DFT results

When the dissociation of gaseous Mg(NH₂) into Mg and NH₂ is calculated with r2SCAN-D4//ωB97X-D3(BJ) (remark: not checked against measurements), the bond dissociation energy at 0 K is 2.05 eV.
We ran r2SCAN-D4//ωB97X-D3(BJ) on the gas-phase dissociation RuEt → Ru + C2H5 (remark: not checked against measurements; a species has a lower, rearranged form; an atom's spin-orbit lowering may be too small) and found that its bond dissociation energy at 0 K is 2.09 eV.
We ran B2GP-PLYP-D3(BJ)//ωB97X-D3(BJ) on the gas-phase dissociation AlMe2(OCH2CF3) → AlMe2 + OCH2CF3 (remark: not checked against measurements) and found that its bond dissociation energy at 0 K is 5.21 eV.
When the gas-phase dissociation InMe(NMe3) → InMe + NMe3 is calculated with ωB97M-V//ωB97X-D3(BJ) (remark: not checked against measurements), the bond dissociation energy at 0 K is 0.47 eV.
We ran ωB97M-V//ωB97X-D3(BJ) on the gas-phase dissociation SiH3Ph → SiH2Ph + H (remark: not checked against measurements) and found that its bond dissociation energy at 0 K is 3.86 eV.
When the gas-phase bond fission of SiFClBr yielding SiFCl + Br is calculated with PBE0-D3(BJ)//ωB97X-D3(BJ) (remark: not checked against measurements), the bond dissociation energy at 0 K is 2.24 eV.
We ran r2SCAN-D4//ωB97X-D3(BJ) on the removal of OH from gaseous GeF₂(OH) to leave GeF₂ (remark: not checked against measurements) and found that its bond dissociation energy at 0 K is 2.05 eV.
When the gas-phase dissociation AlMe(NiPr2) → AlMe + NiPr2 is calculated with PBE0-D3(BJ)//ωB97X-D3(BJ) (remark: not checked against measurements), the bond dissociation energy at 0 K is 2.34 eV.
We ran PBE0-D3(BJ)//ωB97X-D3(BJ) on the gas-phase dissociation MoCl4(OtBu) → MoCl3(OtBu) + Cl (remark: not checked against measurements) and found that its bond dissociation energy at 0 K is 2.41 eV.
When the gas-phase bond fission of SiHFI₂ yielding SiHI₂ + F is calculated with r2SCAN-D4//ωB97X-D3(BJ) (remark: not checked against measurements), the bond dissociation energy at 0 K is 6.14 eV.
We ran r2SCAN-D4//ωB97X-D3(BJ) on the gas-phase bond fission of ZrHF₂ yielding ZrHF + F (remark: not checked against measurements) and found that its bond dissociation energy at 0 K is 6.89 eV.
We ran CCSD(T)//ωB97X-D3(BJ) on the gas-phase dissociation SiF(NHMe) → SiF + NHMe (remark: not checked against measurements) and found that its bond dissociation energy at 0 K is 4.42 eV.
We ran B2GP-PLYP-D3(BJ)//ωB97X-D3(BJ) on the gas-phase dissociation InMe(AsH3) → InMe + AsH3 (remark: not checked against measurements) and found that its bond dissociation energy at 0 K is 0.18 eV.
We ran B2GP-PLYP-D3(BJ)//ωB97X-D3(BJ) on the gas-phase dissociation Fe(iPr-amd) → Fe + iPr-amd (iPr-amd: N,N'-diisopropylacetamidinato) (remark: not checked against measurements; a ground state's spin is unsure) and found that its bond dissociation energy at 0 K is 2.90 eV.
When the gas-phase dissociation BMe2(SiCl3) → BMe(SiCl3) + CH3 is calculated with B2GP-PLYP-D3(BJ)//ωB97X-D3(BJ) (remark: not checked against measurements), the bond dissociation energy at 0 K is 4.28 eV.
We ran ωB97M-V//ωB97X-D3(BJ) on the gas-phase bond fission of Sn(O)H yielding SnO + H (remark: not checked against measurements) and found that its bond dissociation energy at 0 K is 0.83 eV.